Calculated properties

We ran HSE06 on a (100)-oriented LiCdPSe<sub>4</sub> surface (I-4) (9.3-Å-thick slab) and found that its surface energy γ is 0.21 J/m².
When the neutral Nb vacancy in Sr<sub>2</sub>Nb<sub>2</sub>O<sub>7</sub> (C2/m) (33-atom cell, chemical potentials of the pure elements) is calculated with SevenNet-l3i5 (machine-learned potential), the formation energy is 12.42 eV.
When VPd (P4/mmm) is calculated with SevenNet-l3i5 (machine-learned potential) (remark: without LO-TO splitting), the highest optical phonon frequency at Γ is 212 cm⁻¹.
When Mo substituting for Ru in Ba3ZrRu2O9 (P63/mmc) (1 in 4) is calculated with PBEsol+U, the electronic DOS in a window of about ±0.4 eV centered on the Fermi energy is 0.357 states/eV per atom.
We ran HSE06 on Sb substituting for Se in MgCd2SSe2 (Imm2) (1 in 10) and found that its calculated largest energy gap near the Fermi level is 0.860 eV, its calculated E<sub>LUMO</sub> − E<sub>HOMO</sub> is 0.860 eV, its net magnetic moment of the simulation cell (spin only) is 1 μB and its largest atomic spin magnetic moment is 0.318 μB.
We ran LDA on the neutral Ir vacancy (next to 10 Ir and 2 Pt) in Ir<sub>7</sub>Pt (Fm-3m) (calculated in a cell of 32 atoms) and found that its electronic DOS in a window of about ±0.4 eV centered on the Fermi energy is 1.057 states/eV per atom.
We ran vdW-DF-C09 on a (10-10)-oriented RuB surface (P6<sub>3</sub>/mmc) (7.4-Å-thick slab) and found that its electronic DOS in a window of about ±0.2 eV centered on the Fermi energy is 0.513 states/eV per atom.
When the neutral Mn vacancy in ScMn<sub>4</sub>Al<sub>8</sub> (I4/mmm) (26-atom cell, chemical potentials of the pure elements) is calculated with SevenNet-0 (machine-learned potential), the formation energy is 0.90 eV.